Simulation summary

CrWMo2Pt8 (I4/mmm, tetragonal); DFT-LDA (remark: doubtful: it includes the strain energy of another functional's geometry); energy of mixing from WMoPt4 and CrMoPt4 in the P4/mmm structure: -0.042 meV/atom
hcp Cd (P63/mmc), -2.25% uniaxial strain along [11-20]; r²SCAN (remark: doubtful: the k-mesh, or the interpolation on it, may be too coarse); longest distance from Cd to its first shell of neighbours: 3.493 Å; mean transverse strain: 2.579 %
ordered Ca4Sn0.5Ge0.5P (I4/mmm, tetragonal); PET-OMat-S (machine-learned potential); volume: 30.0 Å³ per atom
Al2GeTe (I-42d, tetragonal); PET-OMAD-S (machine-learned potential) (remark: without LO-TO splitting); top optical phonon: 383 cm⁻¹